Computed values

When gaseous PbOF⁺ (singlet, cation of: fluorooxolead) is calculated with B2GP-PLYP-D3(BJ)//ωB97X-D3(BJ) (remark: a ground state's spin is unsure), the ΔE_elec(triplet − singlet) is -0.13 eV.
We ran ωB97M-V//ωB97X-D3(BJ) on gaseous WF2(OH)⁺ (singlet, cation of: difluoro(hydroxo)tungsten) (remark: a ground state's spin is unsure; spin-contaminated) and found that its ΔE_elec(triplet − singlet) is 0.11 eV.
We ran B2GP-PLYP-D3(BJ)//ωB97X-D3(BJ) on gaseous Cu(vtms)⁻ (singlet, in loosely held pieces, anion of: (vinyltrimethylsilane)copper) and found that its ΔE_elec(triplet − singlet) is 0.47 eV.
When gaseous MoO(NH2)2 (name: diamidooxomolybdenum) is calculated with ωB97M-V//ωB97X-D3(BJ) (remark: a ground state's spin is unsure), the ΔE_elec(triplet − singlet) is 0.07 eV.